DFT results

* Sc₂Fe₂CSn₂ (0 1 0) in No. 12, 8.4 Å slab: vdW-DF vacuum work function 3.49 eV
* Y₂HfO₅ in No. 63: PET-OMAD-S (machine-learned potential) volume per atom 15.2 Å³ per atom
* NbMoN in P3m1, (11-20) surface, 7.7 Å film: HSE06 (remark: doubtful) vacuum work function 3.64 eV
* Y2Pt6P in R-3m, (10-11) surface, 14.0 Å film: HISS density of states within about 0.2 eV of the Fermi energy 0.285 states/eV per atom
* Hf₄TiN₅ (1 0 0) in No. 87, 14.1 Å slab: PBEsol density of states within about 0.2 eV of the Fermi energy 0.382 states/eV per atom
* MgSc₂Ni (1 1 0) in No. 123, 9.0 Å slab: r2SCAN+rVV10 surface energy σ 1.36 J/m2
* InAl₄AsSb₄ (112̄0) in No. 160, 8.7 Å slab: SevenNet-l3i5 (machine-learned potential) surface energy σ 0.41 J/m2
* α-NiMoO4 in C2/m, As substituting for Ni (site 2 of 2), 1 in 4: AM05 calculated largest gap near E_F 0.599 eV, calculated energy gap between occupied and unoccupied states 0.000 eV; vs expt.: undoped NiMoO4 (C2/m): band gap = 2.0 eV